Simulation summary

At the DD-PBE0 on HSE06 geometries level, the vacancy–beryllium complex (V_N–Be_B) in h-boron nitride in No. 194 (at the measured lattice, charge +1, spin 1/2, about Cs symmetry, nucleus: B with 3 N at 1.40 to 1.48 Å, 2.57 Å from the atom with the most spin, mean of 2 alike) (remark: this charge is never the stable one) shows a ¹¹B Fermi contact term A_iso of 7.32 MHz, a b(¹¹B) (A∥ = a + 2b) of 1.00 MHz, a ¹¹B nuclear quadrupole coupling eQV_zz/h of 3.64 MHz and a Voronoi atomic spin population ρ of 0.003 electrons.